Simulation summary

Within HSE06, a (11-20)-oriented surface of Sc2GeTe [R3m] (4.0 Å film) is found to have a computed bandgap of 0.51 eV. Within r2SCAN+D3(BJ), an atomically thin sheet of PtSSe [P-3m1] (1 layer) is found to have a computed bandgap of 1.79 eV. Within HSE06, the (100) surface of Zr8N3O2 [C2/m] (15.6 Å film) is found to have a computed bandgap of 0.00 eV. Within HSEsol, a (100)-oriented surface of AgCu2Al4 [I4mm] (5.5 Å film) is found to have a computed bandgap of 0.00 eV. Bi4SSe5 [Cm] was studied in TASK, where its computed bandgap equals 1.37 eV. Within HSE12s, a slab model of the (100) surface of Ti2In5 (about 10 Å thick, with Cd for the outermost In) is found to have a computed bandgap of 0.00 eV. The (110) surface of Y8FeGa2 [C2/m] (9.5 Å film) was studied in HSEsol, where its computed bandgap equals 0.00 eV. Within HSE06, an atomically thin sheet of PbSnSe2 [R3m] (1 layer) is found to have a computed bandgap of 1.22 eV. The (100) surface of In4SbSe3 [I4/mmm] (14.7 Å film) was studied in r2SCAN-L, where its computed bandgap equals 0.00 eV. As measured, bulk Sb2Se3 (orthorhombic, Pnma) has a band gap of 1.2 eV. An atomically thin sheet of orthorhombic Sb2Se3 (2 layers) was studied in r2SCAN+rVV10, where its computed bandgap equals 0.94 eV. Within r2SCAN, TlIn2N3O6 [C2] is found to have a computed bandgap of 1.23 eV. Within r2SCAN+rVV10, a (010)-oriented surface of VCr [Cmmm] (6.2 Å film) is found to have a computed bandgap of 0.00 eV. Within HISS, a (11-20)-oriented surface of Co5Pd [P-3m1] (7.6 Å film) is found to have a computed bandgap of 0.00 eV. A (100)-oriented surface of RbLi2F3 [I4/mmm] (7.7 Å film) was studied in HSE06, where its computed bandgap equals 7.49 eV. Within HSE06, the (100) surface of Zr5Cu2Al [I4/mmm] (8.6 Å film) is found to have a computed bandgap of 0.00 eV. TiRh6Al5 [Cmmm] was studied in LDA, where its computed bandgap equals 0.00 eV. A (101)-oriented surface of Rb2TeO2F4 [I4/m] (15.3 Å film) was studied in HISS+SOC, where its computed bandgap equals 6.43 eV. Within optB88-vdW, a (100)-oriented surface of Nb3Ru [Immm] (9.6 Å film) is found to have a computed bandgap of 0.00 eV. Experiment gives bulk CuGaTe2 (chalcopyrite, I-42d) a band gap of 1.23 eV. Within HSE06, a (110)-oriented surface of chalcopyrite CuGaTe2 [I-42d] (4.2 Å film) is found to have a computed bandgap of 2.04 eV. Within r2SCAN, the (001) surface of YCuS2 [P212121] (18.5 Å film) is found to have a computed bandgap of 1.36 eV. Within M08-HX, Ag2HgSiS3Te [Cm] is found to have a computed bandgap of 3.59 eV. The (11-20) surface of ZnAlAsSe [R3m] (8.0 Å film) was studied in PBEsol, where its computed bandgap equals 1.74 eV. Within r2SCAN, a (10-11)-oriented surface of Sc2Se [P6_3/mmc] (8.9 Å film) is found to have a computed bandgap of 0.00 eV. Within HSE06, a (100)-oriented surface of WFe2Ni [I-4m2] (7.2 Å film) is found to have a computed bandgap of 0.00 eV.